DFT results

vdW-DF3-opt1 run on tetragonal ZnMgC (space group #93) finished: volume = 12 Å³ per atom
GGA-PBEsol run on tetragonal VYSrBaO6 (space group #82) finished: volume = 13 Å³ per atom